Computed values

Crystal & Case & Functional & Remark & Result \\
\hline
gas-phase dissociative ionization e⁻ + Sn(iPr)(NMe2)3 → Sn(NMe2)3⁺ + iPr + 2 e⁻ & - & PBE0-D3(BJ)//ωB97X-D3(BJ) & not checked against measurements & thermodynamic threshold (T = 0 K) 8.49 eV \\
monoclinic hafnium(IV) oxide & P incorporated on the Hf sublattice (P_Hf), charge 0, spin 1/2, about C1 symmetry, nucleus: O with 1 P at 1.59 Å and 2 Hf at 2.19 to 2.22 Å, 1.59 Å from the atom with the most spin & PBEsol on HSE06 geometries & this charge is never the stable one & isotropic ¹⁷O HFCC -19.3 MHz; anisotropic part b of the ¹⁷O hyperfine interaction (A∥ = a_iso + 2b) -13.0 MHz; C_Q(¹⁷O) -4.79 MHz; spin density integrated over the atom's Voronoi cell 0.073 electrons \\
wurtzite zinc monoxide & Mg incorporated on the Zn sublattice (Mg_Zn), neutral defects, 1 × 10²⁰ cm⁻³, 300 K, RTA & PBEsol (partly with r²SCAN force constants) + T-matrix and Boltzmann transport & the same calculation in r2SCAN missed its lab check & phonon frequency f_50 at 50% of the accumulated κ_ph 2.0 THz; phonon MFP Λ at κ_cum/κ_L = 50% 150 nm \\
amorphous In-Zn mixed oxide with a molar In-to-Zn ratio of 5:1 & O atom (bonded to 3 In and 1 Zn at 2.05 to 2.30 Å), pristine, quenched model 1 & LAK on r²SCAN geometries & such values missed their lab check; a learned potential made the glass & ¹⁷O QCC (C_Q) 2.79 MHz \\